First-principles data

When an H atom (of a hydroxyl; nearest O at 0.978 and 1.75 Å; its O has In at 2.12 Å (which has 6 O), In at 2.23 Å (5 O), In at 2.58 Å (5 O)) at interstitial H (charge -1; as a hydroxyl; nearest metals Ga at 2.4 Å, In at 2.6 Å, In at 2.7 Å, Ga at 2.7 Å and Ga at 2.9 Å) in a-InGaZnO$_{4}$ (low density, 5.53 g/cc) is calculated with LAK on r2SCAN geometries (remark: such values missed their lab check, which had only other elements; a learned potential made the glass; metals trap two of the electrons, and in HSE06 such forms are almost never as stable as charge +1), the quadrupole coupling C_Q of ²H is 0.244 MHz and the field-gradient asymmetry η is 0.10.